{"compound": "CdS3Se2Zn4", "space_group": "No. 107", "method": "SevenNet-0 (machine-learned potential)", "remark": "without LO-TO splitting", "maximum zone-center phonon frequency (no LO-TO splitting) [cm-1]": 293}
{"compound": "Sc4Se4TeS", "space_group": "C2/m", "method": "WC", "remark": "doubtful: it includes the strain energy of another functional's geometry", "energy of mixing ΔE_mix (reference states: Sc2Se2Te and Sc2Se2S, both in space group Immm) [meV/atom]": 25.99}
{"compound": "AlBN2", "space_group": "R3m", "system": "at 1.5 GPa", "method": "LAK", "mean atomic volume [Å^3/atom]": 8.2}
{"compound": "Al3Ta2", "space_group": "No. 12", "method": "r²SCAN+SOC", "formation energy from the elements [eV atom⁻¹]": -0.27, "observed": "Al3Ta2 (phase not stated): formation enthalpy = -94.6 kJ/mol, or -0.196 eV/atom (298 K, Knudsen effusion mass spectrometry)"}
{"compound": "Cu2InRh", "space_group": "No. 123", "method": "PBEsol", "formation energy from the elements [eV atom⁻¹]": -0.16}
{"compound": "MgPtP", "space_group": "P-6m2", "system": "on the lattice of MgNiP", "method": "r2SCAN", "mean nearest-neighbour (NN) spacing [Å]": 2.379, "average of the 3 shortest interatomic distances from the Pt site [Å]": 2.153}
{"compound": "tetragonal NbO4Y", "space_group": "No. 88", "system": "+1.6% (001) biaxial strain", "method": "r2SCAN", "cell parameter a [Å]": 5.281, "cell length c [Å]": 10.87, "crystal density [g/cc]": 5.383, "mean nearest-neighbour (NN) spacing [Å]": 1.961, "smallest first-neighbour distance of yttrium [Å]": 2.372, "longest Y–X distance (X = first-shell neighbor) [Å]": 2.383, "observed": "unstrained NbO4Y (fergusonite, tetragonal, I41/a): density = 5.7 g/cm³ (natural mineral); unstrained NbO4Y (fergusonite-(Y), scheelite type, I41/a): a = 5.16, c = 10.89 Å"}
{"compound": "Ag3NaSe4Zr", "space_group": "No. 215", "system": "+1% (111) biaxial strain", "method": "LDA", "E_strain [meV/atom]": 0.536, "avg. in-plane stress (+ = tension) [GPa]": 0.395}
{"compound": "Br6Na2PTl", "space_group": "No. 148", "method": "HSE06", "theoretical direct gap E_g,dir [eV]": 2.643}
{"compound": "Au3Co2NiO6", "space_group": "No. 12", "method": "PBEsol", "remark": "not the ground state", "density of states within about 0.4 eV of the Fermi energy [states/eV per atom]": 0.370, "spin polarisation in the vicinity of the Fermi level [%]": 32.15, "highest Γ-point phonon frequency of the simulation cell [cm-1]": 615.3, "maximum site-projected spin moment [μB]": 0.793}
{"compound": "I4KLi2Na", "space_group": "No. 121", "method": "r2SCAN", "effective mass of electrons [m0]": 0.38}
{"compound": "CrB-type GeY", "method": "r2SCAN", "mean atomic volume [Å^3/atom]": 22.7}
{"compound": "ordered PtI0.5Br1.5", "space_group": "No. 1", "method": "PBEsol", "effective mass of electrons [m0]": 0.68}
{"compound": "ordered Mg0.75Zn0.25O", "space_group": "No. 65", "system": "-2% (001) biaxial strain", "method": "PET-MAD-S 1.6 (machine-learned potential)", "E_strain [meV/atom]": 9.115, "avg. in-plane stress (+ = tension) [GPa]": -8.003}
{"compound": "CuSbSr", "space_group": "No. 187", "system": "keeping the SrPtSb lattice", "method": "SCAN", "density of states within about 0.2 eV of the Fermi energy [states/eV per atom]": 0.226, "mean carrier speed at the Fermi energy [10⁵ m/s]": 3.747}
{"compound": "Al2CaNiPt2", "space_group": "No. 65", "method": "MACE-MPA-0 (machine-learned potential)", "modulus of rigidity (Hill average) [GPa]": 61.08, "aggregate Young's modulus Y (VRH) [GPa]": 155.4, "highest Γ-point phonon frequency of the simulation cell [cm-1]": 333.8, "energy of mixing ΔE_mix (reference states: CaNi3Al2 and CaPt3Al2, both in space group P6/mmm) [meV/atom]": -49.39, "polycrystalline Poisson's ratio ν (Hill average)": 0.272, "speed of sound (longitudinal, polycrystalline) [km s⁻¹]": 4.700}
{"compound": "Zr3Ir6Fe2Co", "space_group": "C2/m", "method": "r2SCAN", "remark": "doubtful: it relaxed to a cell whose proportions differ from the given one's by over 8%", "mean atomic volume [Å^3/atom]": 15.4}
{"compound": "AgHS", "space_group": "Aem2", "system": "-1.5% biaxial strain in the (100) plane", "method": "HSE06+D3", "remark": "without LO-TO splitting", "maximum zone-center phonon frequency (no LO-TO splitting) [cm-1]": 2558}
{"compound": "FeHfSb2", "space_group": "P-3m1", "method": "PBEsol+SOC", "density of states within about 0.4 eV of the Fermi energy [states/eV per atom]": 0.656}
{"compound": "GaInO3", "space_group": "No. 161", "system": "+0.75% (0001) biaxial strain", "method": "PBE0", "theoretical band gap [eV]": 4.03, "observed": "unstrained GaInO3 (β-Ga2O3 type, C2/m): band gap = 3.3 eV (approximate)"}
{"compound": "B2CCaPt2", "space_group": "No. 139", "system": "keeping the SrPt2B2C lattice", "method": "r2SCAN", "density of states within about 0.2 eV of the Fermi energy [states/eV per atom]": 0.129, "free-carrier plasma energy averaged over all directions [eV]": 3.357, "intraband plasma frequency ω_p (E ∥ ab) [eV]": 3.301, "c-axis unscreened plasma energy [eV]": 3.466, "direction-averaged ρλ [10⁻¹⁶ Ω m²]": 30.22, "ρλ perpendicular to the c-axis [10⁻¹⁶ Ω m²]": 31.72}
{"compound": "AlCd3Pt4", "space_group": "No. 139", "method": "PBEsol", "density of states within about 0.2 eV of the Fermi energy [states/eV per atom]": 0.248, "modulus of rigidity (Hill average) [GPa]": 62.22, "aggregate Young's modulus Y (VRH) [GPa]": 167.1, "elastic stiffness coefficient c11 [GPa]": 234.9, "elastic stiffness coefficient c12 [GPa]": 146.4, "elastic stiffness coefficient c13 [GPa]": 146.3}
{"compound": "Ca2GaIrRuSi", "space_group": "No. 25", "system": "strained +2.25% in shear between [010] and [100]", "method": "PET-MAD-S 1.6 (machine-learned potential)", "remark": "without LO-TO splitting", "maximum zone-center phonon frequency (no LO-TO splitting) [cm-1]": 364}
{"compound": "CdGe2Ir2", "space_group": "No. 139", "method": "LDA", "lowest zone-center optical phonon frequency (negative if imaginary) [cm-1]": 47.46}